Calculated properties

| Crystal | Space group | Case | Functional | Remark | DOS within ~0.4 eV of EF [states/eV per atom] |
|---|---|---|---|---|---|
| Ag₄Au₅Zn₄ | P1̄, triclinic | Ag_Au⁰ (next to 3 Ag, 4 Au and 5 Zn), 26-atom cell | r2SCAN+SOC | doubtful | 0.297 |
| Pd₂Si (dipalladium silicide) | P31m, trigonal | In_Pd (11-fold site), 1 in 18 | TASK | - | 0.187 |
| Hf₃N₇Ti₂Zr₂ | C2/m, monoclinic | - | rev-vdW-DF2 | - | 0.396 |
| S₇SeSn₃Ta | P3m1, trigonal | Nb_Ta, 1 in 4 | HISS | - | 0.144 |